formula, space group, method, energy of formation [eV/atom]
CKO5U, #194, r2SCAN+U, -2.6